Calculations on bis(ethylbenzene)molybdenum adsorbed on a full inhibitor layer of butylphosphonic acid (bound by BuPO3H2 + OH* → PC4H10O3* + H2O; 5.4 per nm²) on amorphous Al2O3 with 7.2×10¹⁴ OH/cm² (in-plane cell area 1.11 nm²) with optB88-vdW//r2SCAN+rVV10 (remark: not checked against measurements; crowded by its periodic images; one patch of a glass that a learned potential made; the reference layer relaxed to a lower form; the slab has a lower form) yield a molecular adsorption energy (negative if bound) of -1.10 eV. With r2SCAN with semicore states, we obtain for a Zn atom (bonded to 5 O at 1.96 to 2.35 Å) in amorphous In-Ga-Zn oxide (In:Ga:Zn = 1:3:6) (defect-free, quenched sample 3) (remark: such values missed their lab check; a learned potential made the glass) a ⁶⁷Zn quadrupole coupling constant (C_Q) of 35.3 MHz. With DFT-PBEsol, we obtain for wurtzite-structure AlN with 20.8% of its cation sites occupied by B (cell and ions relaxed to zero stress, one Al38B10N48 SQS cell, single ferroelectric domain) (remark: not checked against measurements) an elastic modulus C11 of 420 GPa, an elastic modulus C12 of 147 GPa, an elastic modulus C13 of 121 GPa, an elastic modulus C33 of 390 GPa and an elastic modulus C44 of 126 GPa. Calculations on interstitial O in amorphous In-Zn oxide (In:Zn = 2:1) (at a site where it rests at charge 0 as a peroxide ion, with O bonded to In at 2.17 Å, In at 2.18 Å, and O bonded to In at 2.14 Å, In at 2.26 Å, Fermi level at the conduction band minimum, against ½O2) with DD-PBE0 (remark: a learned potential made the glass; not checked against measurements, and a related check on crystals missed; one site in one model) yield an energy required to form the defect in charge state 0 of 0.77 eV and an energy required to form the defect in charge state -2 of -0.99 eV. With r2SCAN+rVV10, we obtain for a free-standing (001) film of 4 cation layers cut from tetragonal (P42/nmc) Hf0.5Zr0.5O2 (indexed on a 3.6 × 3.6 × 5.2 Å cell, Hf and Zr in alternate planes, in-plane lattice relaxed, with areas as cut, bare) (remark: not checked against measurements; the film left that phase as it relaxed, and what it became depends on the search) an effective coordination number (ECoN) of cation layer 1, counted from the surface (average of the two surfaces) of 5.2 and an effective coordination number (ECoN) of cation layer 2, counted from the surface (average of the two surfaces) of 6.2. With a collision-limit estimate on CCSD(T)//PBE0-D3(BJ), we obtain for the gas-phase reaction Lu(OH)3 → Lu(OH)2 + OH (remark: not checked against measurements) a common logarithm of an upper bound on the high-pressure-limit rate constant in s⁻¹ at 200 °C of -37.6, a common logarithm of an upper bound on the high-pressure-limit rate constant in s⁻¹ at 300 °C of -28.0 and a common logarithm of an upper bound on the high-pressure-limit rate constant in s⁻¹ at 400 °C of -21.2. Calculations on the reaction Zr(hfac)2* + 2 F* → Zr vacancy + ZrF2(hfac)2(g) at a top Zr atom (originally bonded to 6 F) on β-ZrF4(100) (1.54 nm² cell) with ωB97M-V//r2SCAN+rVV10 (remark: not checked against measurements; crowded by its periodic images) yield an etch product desorption energy of 3.61 eV. With r2SCAN+rVV10, we obtain for single Sr atom on unsupported graphene with a six-carbon hole (one ring) functionalized with H, one per rim atom on all 6 rim atoms (as adsorbed) (remark: this method missed its lab check) an atom-to-midplane distance of the sheet of 2.33 angstrom. With PBEsol (partly with r2SCAN force constants) + T-matrix and Boltzmann transport, we obtain for phosphorus replacing nitrogen in c-boron nitride (defect conc. 1E20/cm³, charge 0) (remark: the same calculation in r2SCAN missed its lab check) a drop in κ_lat at T = 300 K of 39 % and a 1/κ_defective − 1/κ_pristine at 300 K of 0.74 m K/kW. With transition-state theory on r2SCAN+rVV10, we obtain for the reaction La-O + NH3 → La-NH2 + H-O of one molecule with one La-O bond in vitreous LaAlO3 (for one 2.28 Å La–O bond chosen for its low-energy transition state, attacked La coordinated by 6 O, leaving O by 3 La, La–O–La angles 103° and 114° to that bond) (remark: not checked against measurements; a learned potential made the glass; other bonds change too; the search is unsure in glasses with a metal; the attacked bond doesn't fully break; no tunnelling or back reaction) a log₁₀ k (k in s⁻¹, from the reactant complex, 400 °C) of 9.9, a lg r at 400 °C (reaction frequency r per bond in s⁻¹, gas uptake equilibrated at 1 bar) of 6.9, a log₁₀ k (k in s⁻¹, from the reactant complex, 900 °C) of 11.3 and a lg r at 900 °C (reaction frequency r per bond in s⁻¹, gas uptake equilibrated at 1 bar) of 5.8. With transition-state theory on optB88-vdW//r2SCAN+rVV10, we obtain for the reaction Hf(NMe2)4 → C8H23HfN4* + H* (by C-H scission; Hf(NMe2)4 = tetrakis(dimethylamido)hafnium) at a full inhibitor layer of N,N-dimethylaniline (bound by PhNMe2 → C8H10N* + ½ H2; 2.0 per nm²), less one molecule per cell, on bare W(110) (1.48 nm² cell, gas at 10 Pa) (remark: not checked against measurements; with estimated vibrations) an Arrhenius E_a of the reaction from the adsorbed state at 250 °C of 0.56 eV, a log10 of the rate constant from the adsorbed state in s⁻¹ at 250 °C of 7.7, a decadic logarithm of the reverse reaction rate constant, k in s⁻¹, at 250 °C of 1.6 and a decadic logarithm of the reaction probability per incident molecule at 250 °C of -6.4. With harmonic transition-state theory on optB88-vdW//rev-vdW-DF2, we obtain for PO* → O* + P* on the Si-terminated IrSi(011) surface (b < a < c setting) (remark: the same calculation in rev-vdW-DF2 missed its lab check on barriers) a log₁₀ of the forward rate constant k_f (s⁻¹) at 200 °C of -1.1, a log₁₀ of the forward rate constant k_f (s⁻¹) at 300 °C of 1.5, a log₁₀ of the forward rate constant k_f (s⁻¹) at 400 °C of 3.4 and a log₁₀(k_−1/s⁻¹), reverse step, per site with θ = 1 for each reacting adsorbate, T = 300 °C of 13.1. With PBE0-D3(BJ), we obtain for gaseous TiH a BS-doublet energy relative to the quartet state of 54.8 kJ/mol. With RPBE, we obtain for N at the Σ9 (114)[1-10] symmetric tilt grain boundary in fcc Cu (one solute atom per 1.08 nm²) (remark: only its sign in r2SCAN was checked against measurements; the fracture surfaces are metastable) a ΔW_sep per solute atom (Rice-Wang), solute at the most stable site of either fracture surface, negative for embrittlement of -0.97 eV. With HISS, we obtain for interstitial O in amorphous In-Ga-Zn oxide (In:Ga:Zn = 3:2:1) (at a site where it rests at charge 0 as a peroxide ion, with O bonded to Ga at 1.97 Å, Ga at 2.02 Å, Zn at 2.15 Å, and O bonded to In at 2.18 Å, Zn at 2.24 Å) (remark: a learned potential made the glass; not checked against measurements, and a related check on crystals missed; a single hole may be bound too weakly; one site in one model) an effective electron correlation energy (U) of -1.29 eV. Calculations on asymmetric Σ3 (771)/(113) tilt boundary about [1-10] in face-centred cubic rhodium with DFT (r2SCAN) yield a r_max of interstitial sites (site centre to nearest nucleus) of 2.04 angstrom. With PBE0-D3(BJ)/SMD//B3LYP-D4 with no outer waters, we obtain for the aqueous conversion of [Al(C4H2O4)(H2O)4]⁺ (octahedral, singlet, ligand bound by 2 carboxyl O) to [Al(C4H2O4)(H2O)5]⁺ (octahedral, singlet, ligand bound by 1 carboxyl O) (balanced by liquid water; ligand, in any protonation state: maleate) (remark: not checked against measurements) a ΔG° at 25 °C of 7.5 kJ/mol. With r2SCAN+rVV10 on rescaled PBEsol geometries, we obtain for the B step (close-packed, with a triangular microfacet) on the (111) surface of cobalt disilicide (CoSi2) (CaF2 type, unreconstructed, intact Si-Co-Si terrace layer, step height 1 layer, vicinal plane (221), terrace width 10.8 Å, 3rd lowest-energy edge (PBEsol, midpoint μ), min. CN = 4 at Co, ΔN_Si = −1 per period vs. bulk + terraces) (remark: run without spin, though a magnetic state lies lower; such dipoles came out smaller than the few measured ones) a step-induced dipole moment μ per edge repeat (μ > 0 lowers the work function) of 0.583 D. Calculations on a tungsten interstitial in ceria (CeO2) (space group No. 225) (growth conditions chosen to minimise the dopant's formation energy, W chemical potential -0.29 eV referenced to the element) with r2SCAN with HSE06 band edges (remark: a lower state may be missing; not checked against measurements) yield an E_f(q = +3, E_F = E_VBM) of -5.77 eV and an E_f(q = +2, E_F = E_VBM) of -3.86 eV. Calculations on slip by 1/3[1-100] on (0001) in indium nitride (InN) (space group No. 186) (glide-type plane, not shuffle) with DFT (r2SCAN) (remark: not checked against measurements) yield a γ_usf with in-plane atomic positions held fixed and relaxation along the plane normal of 1454 mJ/m², a position of the unstable stacking fault as a fraction of the slip vector (normal relaxation only) of 0.5, a theoretical shear strength from the maximum slope of the γ-surface slip path, with relaxation only perpendicular to the slip plane of 22.69 GPa and a GSFE at full slip (normal relaxation only) of 85.6 mJ/m². Calculations on the reaction MoO2Cl2(g) + 3/8 (CH3)2NNH2(g) → Mo(s) + 3/4 CO2(g) + 3/8 N2(g) + 2 HCl(g) + 1/2 H2O(g) with RPBE//rev-vdW-DF2 (remark: this method missed its lab check, putting depositions too far uphill) yield a ΔE_elec of reaction of 1.39 eV, a free energy change of the reaction at 200 °C, 1 bar of each gas of -0.21 eV, a free energy change of the reaction at 300 °C, 1 bar of each gas of -0.50 eV and a free energy change of the reaction at 400 °C, 1 bar of each gas of -0.79 eV. Calculations on the reaction Si-C + HF → Si-F + H-C of one molecule with one Si-C bond in organosilicate glass (SiCOH) with CH2 as a quarter of its bridges (modelled as Si32C16O48H32) (at one 1.86 Å bond picked for a low transition state, with the attacked Si bonded to 2 O and 2 C, and the leaving C to 2 H and 2 Si at angles of 105°, 106° and 126° to the bond) with r2SCAN on r2SCAN+rVV10 geometries (remark: barely checked against measurements; the glass is a bond-switching model; probably about 0.2 eV too low, to judge by coupled cluster on molecules) yield a saddle-point energy (isolated molecule + pristine glass taken as zero) of 1.27 eV and a transition-state energy above the molecule's lowest state beside the bond of 1.58 eV. Calculations on the removal of one surface atom as TiBr4(g) on initially bare anatase TiO2(101), after replacing 1.7 O per nm² by 2 Br each (1.16 nm² cell) with HSE06//r2SCAN+rVV10 (remark: not checked against measurements; an upper bound) yield an energy of removal at the most favourable site found, using surface ligands where any are needed of 5.53 eV. With B2GP-PLYP-D3(BJ)//ωB97X-D3(BJ), we obtain for the gas-phase dissociative ionization e⁻ + Hguan → CH3CHNC(N(CH3)2)NHCH(CH3)2 + CH3⁺ + 2 e⁻ (parent molecule: N,N'-diisopropyl-N'',N''-dimethylguanidine) (remark: this method's mean absolute error is over its lab check's limit) an E_th (thermochemical, 0 K) of 12.96 eV.